Simulation summary

(0001)-oriented β-Si3N4 with surface concentrations of 6.0 × 10¹⁴ NH2/cm² and 6.0 × 10¹⁴ NH/cm², surface N atom (bonded to 2 H and Si, and to B of the adsorbate; donating an H bond to N; level with the adsorbate-free surface's top heavy atom) beside intact adsorbed BF3, surface coverage 0.67 nm⁻² by PBEsol ΔSCF on r2SCAN+rVV10 geometries (remark: its lab check passed, but had no case like this) => binding energy Eb of the nitrogen 1s level with respect to the vacuum level of the surface without adsorbates (calibrated to one measured line) 403.51 eV, XPS chemical shift of N 1s from the substrate component 2.96 eV
amorphous HfO2 bearing 6.7 OH groups per square nanometer, N atom (in C8H25N4Sn; bonded to H, 2 C and Sn; donating an H bond to O) of reacted Sn(NMe2)4 (turned into C8H25N4Sn (with H from the slab, on Hf and O)), surface coverage 0.84 nm⁻² by HSE06 ΔSCF on r2SCAN+rVV10 geometries (remark: its lab check passed, but had no case like this; one small patch, and a learned potential made the glass; other products may be lower) => binding energy Eb of the nitrogen 1s level with respect to the vacuum level of the surface without adsorbates (calibrated to one measured line) 404.53 eV
(101) surface of α-cristobalite SiO2 with a single-silanol density of 4.9 nm⁻², N atom (in C12H30HfN3; bonded to 2 C and Hf; one of 3 alike) of the adsorbed product of the step O-H* + Hf(NEt2)4 → O-Hf(NEt2)3* + HNEt2, surface coverage 0.61 nm⁻² by r2SCAN ΔSCF on r2SCAN+rVV10 geometries (remark: its lab check passed, but had no case like this; the product may have lower forms) => binding energy Eb of the nitrogen 1s level with respect to the vacuum level of the surface without adsorbates (calibrated to one measured line) 402.75 eV